We ran hybrid DFT (HSE06) on a sheet of Cu2CrS4 in P-42m (3 layers) and found that its electron affinity is 4.81 eV.
We ran hybrid DFT (HSE06) on the (100) surface of AgSbS2 in No. 62 (6.2 Å film) and found that its electron affinity is 5.12 eV.
When the (100) surface of GaAl4N5 in No. 82 (7.0 Å film) is calculated with TASK, the electron affinity is 4.16 eV.
We ran DFT-LDA on the (11-20) surface of Mg2Cd3S4Se in No. 160 (6.2 Å film) and found that its electron affinity is 3.77 eV.
We ran r2SCAN+D3(BJ) on a 2D sheet of Tl2O2ClBr in No. 25 (3 layers) (remark: doubtful) and found that its electron affinity is 7.12 eV.
When the (10-10) surface of Pb2CdSe3 in No. 164 (3.6 Å film) is calculated with HSE12, the electron affinity is 3.56 eV.
We ran DFT (r2SCAN) on a thin (001)-oriented layer of AgBS2 (about 9 Å thick (on the ordered crystal's own axes), with Te for the outermost S) and found that its electron affinity is 4.08 eV.
When the (010) surface of In2Ga3N3As2 in No. 8 (7.2 Å film) is calculated with hybrid DFT (HSE06), the electron affinity is 3.96 eV.
When the (001) surface of clinopyroxene CaZnGe2O6 in No. 15 (10.5 Å film) is calculated with hybrid DFT (HSE06), the electron affinity is 3.01 eV.
We ran BLYP on the (11-20) surface of MgPb3SnS5 in No. 160 (4.0 Å film) and found that its electron affinity is 2.58 eV.
We ran DFT (r2SCAN) on a sheet of CdZn2Se3 and found that its electron affinity is 3.78 eV.
When a 2D sheet of In5Ga3Te2Se6 in No. 8 (2 layers) is calculated with HSE12s+SOC (remark: doubtful), the electron affinity is 4.08 eV.